Calculated properties

According to transition-state theory on HSE06-D3(BJ)//r2SCAN+rVV10, the reaction O-[C6H15Si]* + HfCl4 → O-HfCl3* + [C6H15Si]Cl at a full inhibitor layer of butyl(dimethylamino)dimethylsilane (bound by SiMe2(nBu)(NMe2) + H* → SiC6H15* + C2H7N; 2.1 per nm²), less one molecule per cell, on amorphous SiO2 film surface with an areal OH density of 4.1/nm² (1.45 nm² supercell, gas pressure 10 Pa) (remark: not checked against measurements; one patch of a glass that a learned potential made; the slab has a lower form; with estimated vibrations) has a log10 of the rate constant of the reaction from the adsorbed state in s⁻¹ (250 °C) of -2.0. According to transition-state theory on HSE06-D3(BJ)//r2SCAN+rVV10, the reaction [C5H9O2]* + MoO2Cl2 → Cl* + [C5H9O2]MoO2Cl at a full inhibitor layer of pivalic acid (bound by tBuCOOH + OH* → C5H9O2* + H2O; 3.6 per nm²), less one molecule per cell, on amorphous Al2O3 with 7.2 OH per nm² (1.11 nm² cell, gas at 10 Pa) (remark: not checked against measurements; from a constrained structure, not a true saddle; one patch of a glass that a learned potential made; the products lie above the transition state; the slab has a lower form; with estimated vibrations) has a log10 of the rate constant of the reaction from the adsorbed state in s⁻¹ (400 °C) of -2.2. According to transition-state theory on rev-vdW-DF2//r2SCAN+rVV10, the reaction Mo(PhEt)2 → Mo(PhEt)* + PhEt (Mo(PhEt)2 = bis(ethylbenzene)molybdenum) at a full inhibitor layer of acetic acid (bound by AcOH + NH2* → C2H3O2* + NH3; 4.3 per nm²), less one molecule per cell, on NH2/NH-terminated amorphous Si3N4 (4.3 NH2/nm², 4.3 NH/nm²) (1.16 nm² supercell, gas pressure 10 Pa) (remark: not checked against measurements; from a constrained structure, not a true saddle; its edge-sharing tetrahedra may be unusually reactive; one patch of a glass that a learned potential made; the slab has a lower form; the true top may be higher; with estimated vibrations) has a log10 of the rate constant of the reaction from the adsorbed state in s⁻¹ (250 °C) of -8.1. According to transition-state theory on optB88-vdW//r2SCAN+rVV10, the reaction [C5H6O2]H* + Ru(EtCp)(dmpd) → [C5H6O2]Ru(EtCp)* + Hdmpd (Ru(EtCp)(dmpd) = (2,4-dimethylpentadienyl)(ethylcyclopentadienyl)ruthenium) at a full inhibitor layer of acetylacetone (enol) (bound by Hacac → C5H7O2* + ½ H2; 2.5 per nm²) on bare ruthenium(0001) (1.57 nm² supercell, gas pressure 10 Pa) (remark: not checked against measurements; from a constrained structure, not a true saddle; the top may be a constrained point on the way into the layer; with estimated vibrations) has a log10 of the rate constant of the reaction from the adsorbed state in s⁻¹ (250 °C) of -4.6. At the transition-state theory on HSE06-D3(BJ)//r2SCAN+rVV10 level, the reaction MeSH → SMe* + H* (by S-H scission; MeSH = methanethiol) on amorphous HfO2 film surface with an areal OH density of 6.7/nm² (1.19 nm² supercell, gas pressure 10 Pa) (remark: r2SCAN+rVV10 missed its lab check on sticking probabilities; one patch of a glass that a learned potential made; other bonds change too; with estimated vibrations) shows a log10 of the rate constant of the reaction from the adsorbed state in s⁻¹ (250 °C) of 9.4. At the transition-state theory on rev-vdW-DF2//r2SCAN+rVV10 level, the reaction [S]* + Hf(MeCp)2Me(OMe) → Me* + [S]Hf(MeCp)2(OMe)* (Hf(MeCp)2Me(OMe) = methoxo(methyl)bis(methylcyclopentadienyl)hafnium) at a full inhibitor layer of butanethiol (bound by BuSH → C4H9* + S* + ½ H2; 2.7 per nm²) on bare W(110) (1.48 nm² cell, gas at 10 Pa) (remark: not checked against measurements; from a constrained structure, not a true saddle; with estimated vibrations) shows a log10 of the rate constant of the reaction from the adsorbed state in s⁻¹ (250 °C) of -1.9.